AuInNa₆S₄ (R3̄) by PET-OMat-S (machine-learned potential) → lowest optical phonon at the zone centre (negative if imaginary) -68.50 cm⁻¹
cinnabar mercury telluride, -1% biaxial strain in the (0001) plane by DFT (r2SCAN) → hole mass (harmonic mean over directions) 0.710 m_e, energy relative to the unstrained cell 0.482 meV/atom, mean in-plane stress, positive in tension -0.248 GPa [expt.: unstrained HgTe (F-43m): hole mass = 0.42 m_e (from low-temperature measurements)]